First-principles data

Task: estimate the DFT-PBEsol result for In substituting for Ga (6-fold site) in BaIr2Ga3 (Cmcm) (1 in 12).
Answer: substitution energy 0.74 eV

Q: What does DFT-r2SCAN give for MgZn5GeO8 (Immm)?
A: The alloy formation enthalpy from the Fm3̄m parent compounds Mg₆GeO₈ and Zn₆GeO₈ is -0.707 meV/atom.

Q: What does r2SCAN+rVV10 give for nickel on the zinc site (site 4 of 4) in Ir₃Zn₇ (P1̄, no. 2) (1 of 21 replaced)?
A: The density of states N(E) averaged over approximately E_F ± 0.4 eV is 0.305 states/eV per atom.

Task: estimate the DFT-HSE06 result for RbO₈ (C2/m, no. 12).
Answer: density of states N(E) averaged over approximately E_F ± 0.2 eV 0.170 states/eV per atom

Q: What does DFT-r2SCAN give for antimony on the selenium site in CdZn₅SeTe₅ (P3m1, no. 156) (1 of 4 replaced)?
A: The substitution energy is 2.37 eV.

Q: What does rev-vdW-DF2 give for RhCoCuAl₃(010) (Amm2, no. 38) (10.4 Å slab)?
A: The density of states N(E) averaged over approximately E_F ± 0.2 eV is 0.516 states/eV per atom.

Task: estimate the HSE12s result for the (110) surface of CoPdNi2 (P4/mmm) (7.3 Å film) (remark: doubtful: it includes the strain energy of another functional's geometry).
Answer: surface energy γ 0.91 J/m^2

Task: estimate the TM result for PrMnGe (P4/nmm).
Answer: net magnetization 1.48 μB/atom

Q: What does r2SCAN+SOC give for CuSnSb₂(110) (I4̄2d, no. 122) (4.3 Å slab)?
A: The surface energy γ is 0.49 J/m^2.

Task: estimate the SOGGA result for LaZrCu(001) (Cmcm, no. 63) (7.4 Å slab).
Answer: computed VBM–CBM gap 0.00 eV

Q: What does DFT-PBEsol give for hexagonal zirconium monoxide?
A: The density of states N(E) averaged over approximately E_F ± 0.2 eV is 0.052 states/eV per atom.

Q: What does PBEsol+DMFT give for Ti₃PdPt₂In₃ (P6̄, no. 174)?
A: The largest local d moment surviving at long times in the paramagnet is 0.416 μ_B, the maximum short-time (τ = 0) d-shell moment is 1.667 μ_B and the quasiparticle mass renormalization is 1.471.